DFT results

According to SCAN, TaNbPtS6 [Cm] (remark: doubtful: it includes the strain energy of another functional's geometry) has an E_form of -0.9 eV per atom. At the PBEsol level, Ba3SrIr2O9 [No. 164] shows an E_form of -1.9 eV per atom. At the MACE-MPA-0 (machine-learned potential) level, TiW2Ga3 [No. 65] shows a frequency of the lowest Γ-point optical mode (negative values denote imaginary frequencies) of 50.99 1/cm. According to r2SCAN+D3(BJ), CH3N3O2Se [No. 2] (pressure: 4 GPa) (remark: without LO-TO splitting) has an ω_max(Γ) of 3216 1/cm.